Computed values

Sc3InGa2N6 (C2/m) by GGA-PBE (remark: doubtful: the cell and its end members may not have kept one structure) => mixing energy relative to ScInN$_2$ and ScGaN$_2$ in the P4/mmm structure 1.071 meV/atom